Computed values

c-CeO2(111) (fluorite, Fm-3m, free-standing slab, 6 cation layers), dopants in the second cation layer: 1 Zr for Ce in a bare 1×2 cell of 102 Å² by r²SCAN on r²SCAN+rVV10 geometries (remark: not checked against measurements) => solution energy (taking up monoclinic ZrO2 and giving off fluorite CeO2) 0.560 eV per Zr, dopant-induced shift in the vacuum-level step ΔE_vac (dopant side minus far side) 0.00 eV